Compound; Space group; System; Theory; Remark; Result
InAl3As3Bi; Cm; -; PET-MAD-S 1.6+D3(BJ) (machine-learned potential); -; average volume per atom 26.1 A^3/atom
WP2; Cmc21; Li incorporated on the W sublattice (LiW), 1/12 substitution; DFT-HSE06; -; N(E) within ~0.4 eV of EF 0.144 states/eV per atom
PdAg3; P63/mmc; Zn incorporated on the Ag sublattice (ZnAg), 1/18 substitution; r2SCAN+SOC; doubtful: it includes the strain energy of another functional's geometry; substitution energy -0.52 eV
Bi4As3; R-3m; Pb incorporated on the Bi sublattice (PbBi) (3-fold site), 1/16 substitution; DFT-PBEsol; -; N(E) within ~0.4 eV of EF 0.488 states/eV per atom
Ag2Cu2TeO6; -; slab model of the (010) surface, ca. 9 Å thick, in the ordered crystal's own setting, outermost Cu sites occupied by Zn; DFT-r2SCAN; -; maximum atom-resolved spin moment 0.620 μB
(11-20)-oriented NaCrSe2 surface; R3m; film 5.6 angstroms in thickness; DFT-HSE06; -; theoretical energy band gap 0.00 eV
LaYP2; R-3m; Se substituting for P, 7.14% Se; DFT-r2SCAN; -; N(E) within ~0.4 eV of EF 0.123 states/eV per atom
AgCu2TiS4; I-42m; -; DFT-r2SCAN; -; "a 5.413 Å; length of lattice vector c 10.76 Å"
Ti6Sn2O; P-3m1; -; SevenNet-l3i5 (machine-learned potential); -; "single-crystal elastic constant C44 39.51 GPa; VRH Poisson's ratio 0.355; speed of sound (longitudinal, polycrystalline) 5.262 km/s; isotropic aggregate VS 2.495 km/s; θD from the mean sound velocity 330.4 K"
ZrTiPd14; P4/mmm; neutral Ti-on-Pd antisite (site 3 of 5), 32-atom cell; DFT-r2SCAN; -; "mean outward displacement of first-shell atoms from the defect site -0.033 Å; max. displacement of host atoms 0.062 Å"
Rb2H2Te; C2/c; -; r2SCAN+D3(BJ)-ATM+SOC; -; theoretical minimum vertical band gap 3.466 eV
Ti2Mo6CN3; C2; -; DFT-PBEsol; -; N(E) within ~0.4 eV of EF 0.478 states/eV per atom
Ti3Pt4Si4; C2/m; -; r2SCAN+SOC; -; N(E) within ~0.4 eV of EF 0.474 states/eV per atom
Ta5Sn; -; slab model of the (010) surface, ~14 Å slab cut parallel to {110} of the cubic parent structure, with V occupying the outermost Ta sites; PBEsol+DMFT; -; "largest local d moment surviving at long times in the paramagnet 2.265 μB; largest instantaneous d-shell moment m_inst 2.852 μB"
Mg4HfZrFe2Rh8; I4/mmm; -; SevenNet-l3i5 (machine-learned potential); -; "isotropic aggregate VS 2.246 km/s; θD from the mean sound velocity 302.2 K"
(11-20)-oriented Au3ZnSn3 surface; R-3; film 7.9 angstroms in thickness; OFR2; doubtful; N(E) within ~0.2 eV of EF 0.387 states/eV per atom